Simulation summary

* VNi6Pt (P-6m2): r2SCAN meta-GGA electronic DOS at the Fermi energy 1.07 per eV per atom
* Ga5Al (Cmmm): r2SCAN meta-GGA electronic DOS at the Fermi energy 0.33 per eV per atom
* MnCoP (Pnma): r2SCAN meta-GGA electronic DOS at the Fermi energy 0.29 per eV per atom
* NiPtGe2 (Pmc21): r2SCAN meta-GGA electronic DOS at the Fermi energy 0.27 per eV per atom
* VW4Mo (C2/m): r2SCAN meta-GGA electronic DOS at the Fermi energy 0.40 per eV per atom
* La2Ni3Ge5 (Ibam): r2SCAN meta-GGA electronic DOS at the Fermi energy 0.35 per eV per atom
* AcTiAsO2 (Cmcm): r2SCAN meta-GGA electronic DOS at the Fermi energy 0.011 per eV per atom
* La5Ni2In (I4/mcm): r2SCAN meta-GGA electronic DOS at the Fermi energy 0.86 per eV per atom
* Hf3Zr2Pt2 (C2/m): r2SCAN meta-GGA electronic DOS at the Fermi energy 0.78 per eV per atom
* Sc6Te3SeS2 (C2/m): r2SCAN meta-GGA electronic DOS at the Fermi energy 0.39 per eV per atom
* Ca3Ni6Pd2Pt (R-3m): r2SCAN meta-GGA electronic DOS at the Fermi energy 0.57 per eV per atom
* Ti5Zn4Ga (P4/mmm): r2SCAN meta-GGA electronic DOS at the Fermi energy 0.46 per eV per atom